First-principles data

DFT-HSE06 run on Ca1 Ni1 O3 (space group No. 221) (remark: doubtful) finished: largest single-site spin moment (m_max) = 0.777 μB, Poisson's ratio νH in the Hill approximation = 0.336
r2SCAN0 run on chalcopyrite AgGaS2 (space group No. 122), (100)-plane biaxial strain: +3.6%, cell clamped out of plane finished: onset of the high-absorption region (α ≥ 10/μm) = 4.016 eV, reflectance R at λ = 589 nm = 16.47 %, refractive index n (λ = 589 nm) = 2.366, imaginary part of the refractive index at 589 nm = 0.000, refractive index n (λ = 193 nm) = 2.791, imaginary part of the refractive index at 193 nm = 0.988 [measured: unstrained AgGaS2 (chalcopyrite, I-42d): refractive index = 2.4]
TM run on C2 Ca1 O6 Sn1 (space group No. 148) finished: onset of the high-absorption region (α ≥ 10/μm) = 3.650 eV, reflectance R at λ = 589 nm = 12.11 %, refractive index n (λ = 589 nm) = 2.068, imaginary part of the refractive index at 589 nm = 0.000, refractive index n (λ = 193 nm) = 2.200, imaginary part of the refractive index at 193 nm = 0.777
DFT-PBEsol run on CsCl-type CuZr, +3% uniaxial deformation along [111] finished: electronic DOS in a window of about ±0.2 eV centered on the Fermi energy = 1.367 states/eV per atom, average vF = 3.005 10⁵ m/s, ΔE vs. the undeformed cell = 5.047 meV atom⁻¹, uniaxial stress (+ tensile, − compressive) = 3.301 GPa
DFT-r2SCAN run on Po1 Zr1 (space group No. 194), +1% uniaxial deformation along [1-100] finished: avg. transverse strain εT = -0.308 %
DFT-HSE06 run on Al5 As1 Ga1 N5 (space group No. 1), +1.2% (001) biaxial strain finished: CBM effective mass = 0.26 m₀
rVV10 run on F2 Mn1 O2 Zn1 (space group No. 65) finished: mean atomic volume = 11 Å³ per atom
DFT-PBEsol run on RuIrCo (space group P3m1), at 12 GPa finished: mean atomic volume = 12 Å³ per atom
DFT-PBEsol run on O8 P2 Rb1 V1 (space group No. 12) (remark: doubtful) finished: mh* (harmonic average over directions) = 2.837 m₀
HISS run on Cd3Y4Fe2 (space group P2/m), spins alternating (010) planes finished: electronic DOS in a window of about ±0.4 eV centered on the Fermi energy = 0.503 states/eV per atom, largest single-site spin moment (m_max) = 2.534 μB
rVV10 run on C8H6Se2 (space group No. 14), external pressure of 1 GPa finished: mean atomic volume = 11 Å³ per atom
PET-MAD-S 1.6+D3(BJ) (machine-learned potential) run on Ba1 La2 Nb2 O9 (space group No. 139), -0.5% uniaxial deformation along [100] finished: ΔE vs. the undeformed cell = 0.255 meV atom⁻¹, uniaxial stress (+ tensile, − compressive) = -1.188 GPa
DFT-r2SCAN run on MgTi2O4 spinel (space group No. 227) finished: mean atomic volume = 11 Å³ per atom
DFT-HSE06 run on Ca5 Ir2 O12 Sr1 (space group No. 1) finished: net magnetization = 0.2 μB/atom
DFT-r2SCAN run on O5 Ti4 (space group No. 87), +1% uniaxial deformation along [001] finished: avg. transverse strain εT = -0.200 %
DFT (LDA) run on Al4 Ga1 N2 P4 Sb1 (space group No. 8) (remark: doubtful: it includes the strain energy of another functional's geometry) finished: heat of formation = -0.5 eV atom⁻¹
DFT-PBEsol run on scheelite-type YVO4 finished: mh* (harmonic average over directions) = 2.088 m₀
DFT-r2SCAN run on beta-BBO (BaB2O4), -1% uniaxial deformation along [0001] finished: avg. transverse strain εT = 0.140 %
HSE06+D3 run on InGaAlTe3 (space group Cm), +1.6% biaxial strain in the (001) plane finished: maximum first-shell bond length around tellurium = 2.856 Å, strain perpendicular to the (001) plane = -0.435 %
DFT-PBEsol run on Li1 Nb13 O33 (space group No. 12), applied [100]–[010] shear of +2.25% (remark: doubtful: the cells may differ in a second way, such as a distortion that only some of them made, so their differences needn't come from the stated change) finished: mh* (harmonic average over directions) = 7.827 m₀, ΔE vs. the undeformed cell = 0.305 meV atom⁻¹
PBEsol+DMFT run on Fe1 Mn1 Ni3 Pd2 Pt1 (space group No. 6), external pressure of 6 GPa finished: long-time d-shell moment in the paramagnet (maximum over sites) = 3.592 μB, max. d-shell μ_inst = 3.739 μB
r2SCAN+D4 run on C6 N6 O3 (space group No. 4), external pressure of 2 GPa (remark: doubtful) finished: mh* (harmonic average over directions) = 3.621 m₀
revTPSS run on C3 In5 P1 (space group No. 186) finished: electronic DOS in a window of about ±0.4 eV centered on the Fermi energy = 0.093 states/eV per atom
vdW-DF-C09 run on SrY2H8 (space group P4/mmm) finished: lowest zone-centre optic mode frequency (negative when imaginary) = -956.8 cm^-1